crystal & space group & system & functional & remark & result & measured \\
\hline
orthorhombic SrLuCuS3 & No. 63 & V(Cu)^{×}, 36-atom supercell, referenced to the pure elements & PET-OMat-S+D3(BJ) (machine-learned potential) & - & formation energy 0.43 eV & - \\
orthorhombic ordered Hf0.5Zr0.5O2 & No. 51 & - & DFT (PBEsol) & - & calculated widest gap near the Fermi level 4.270 eV; calculated gap between filled and empty levels 4.270 eV & - \\
tetragonal HfSnSi2O8 & No. 119 & - & MS2 & - & mean electron effective mass 0.41 m_e & - \\
KAgSb2S4 & C2 & (100) surface, 13.6 Å film & r2SCAN meta-GGA & - & mean distance to the nearest neighbour 2.538 Å; distance between the film's outermost nuclei 13.13 Å; shortest distance between two atoms 2.419 Å & - \\
HfSn3Te6S2 & - & sheet & r2SCAN meta-GGA & - & density of states within about 0.4 eV of the Fermi level 0.267 states/eV per atom & - \\
orthorhombic Al2GaBNP3 & No. 38 & - & HSE06 hybrid DFT & doubtful: it includes the strain energy of another functional's geometry & energy of mixing from Ga3BNP3 and Al3BNP3 in the Amm2 structure 20.38 meV/atom & - \\
LiH & Fm-3m & (110) surface, 5.7 Å film & DFT-LDA & - & ionization energy 4.61 eV & - \\
triclinic Cs4Ga3BSe12 & No. 1 & - & DFT (PBE) & - & formation energy -0.75 eV/atom & - \\
zinc-blende BP & F-43m & Si substituting for P, 1 in 27 & DFT-LDA & doubtful & net spin moment of the cell 0.003 μB; largest spin moment on one atom 0.000 μB & - \\
Al2PAs & P3m1 & neutral H interstitial, 48-atom cell & HSE06 hybrid DFT & - & calculated widest gap near the Fermi level 1.686 eV; calculated gap between filled and empty levels 0.000 eV & - \\
WMoTe4 & Pmmn & sheet, 1 layer & rVV10 & - & cleavage energy 0.46 J/m2 & - \\
orthorhombic ordered Hf1.5Zr0.5N & No. 38 & - & DFT-LDA & - & density of states within about 0.4 eV of the Fermi level 0.453 states/eV per atom & - \\
α-GeSe & Pnma & sheet, 2 layers & rev-vdW-DF2 & doubtful & cleavage energy 0.48 J/m2 & - \\
tetragonal ordered GaP0.5As0.5 & No. 115 & - & HSE06@PBE & - & calculated band gap 1.95 eV & GaP0.5As0.5 (alloy, F-43m): band gap 2.05 eV \\
trigonal ordered In0.5Al0.5P0.5Sb0.5 & No. 156 & (11-20) facet, film 8.5 angstroms in thickness & DFT (PBE) & - & mean distance to the nearest neighbour 2.515 Å; distance between the film's outermost nuclei 7.718 Å; shortest distance between two atoms 2.352 Å & - \\
orthorhombic ordered Sr0.5Ca0.5Fe2As2 & No. 65 & - & DFT (PBE) & - & formation energy -0.50 eV/atom & - \\
cadmium telluride (CdTe) & - & thin (10-10)-oriented layer, ~12 Å thick & DFT (PBE) & - & electron affinity 3.83 eV & - \\
InTaP2Br2 & - & 2D sheet & DFT (PBE) & - & electron affinity 5.36 eV & - \\
rhombohedral BiSbSe3 & No. 160 & 2D sheet, layer count 2 & HSE06 hybrid DFT & - & calculated band gap 0.69 eV & - \\
vacancy-ordered double perovskite cesium hexachlorostannate & - & Rb(Cs), substituted fraction x = 1/8 & SevenNet-0 (machine-learned potential) & - & substitution energy 0.19 eV & - \\
trigonal TaWC & No. 156 & - & DFT (PBEsol) & - & density of states within about 0.4 eV of the Fermi level 0.342 states/eV per atom & - \\
tetragonal ordered SrZr0.5Ti0.5O3 & No. 87 & (100) facet, film 5.6 angstroms in thickness & DFT (PBEsol) & - & mean distance to the nearest neighbour 2.000 Å; distance between the film's outermost nuclei 4.773 Å; shortest distance between two atoms 1.762 Å & - \\
α-quartz SiO2 & P3221 & - & WC & - & calculated band gap 5.68 eV & band gap 9.0 eV (quartz, approximate) \\
Be4ReGa & F-43m & Al substituting for Ga, 1 in 4 & PET-MAD-S 1.6 (machine-learned potential) & - & substitution energy -0.76 eV & - \\
orthorhombic Mg2ZnO3 & No. 71 & (001) facet, film 13.6 angstroms in thickness & DFT (PBEsol) & - & calculated band gap 1.39 eV & - \\
indium monotelluride (InTe) & - & I(Te) in a sheet, 5.56% I substitution & DFT (PBE) & doubtful & work function 3.99 eV & - \\
Y2Si3N4O3 & P-421m & B substituting for Si (next to 4 N), 1 in 12 & DFT (PBE) & - & net spin moment of the cell 1 μB; largest spin moment on one atom 0.121 μB & - \\
orthorhombic ordered Ta0.4Nb0.6N & No. 38 & - & DFT (PBEsol) & doubtful: it includes the strain energy of another functional's geometry & formation energy -1.37 eV/atom & - \\
monoclinic ordered InSe0.75S0.25 & No. 6 & - & MACE-MPA-0+D3(BJ) (machine-learned potential) & - & bulk modulus 30 GPa & - \\
rock-salt hafnium carbide & - & (001) facet, film 7.0 angstroms in thickness & DFT (PBE) & - & density of states within about 0.2 eV of the Fermi level 0.169 states/eV per atom & - \\
orthorhombic MoReS4 & No. 51 & 2D sheet, layer count 2 & PBE+D3(BJ) & - & mean distance to the nearest neighbour 2.389 Å; height between the outermost atoms 9.346 Å; mean spacing of the layers 6.049 Å & - \\
rhombohedral CoNiZrTiO6 & No. 146 & - & DFT (PBEsol) & - & volume 10.5 Å³/atom & - \\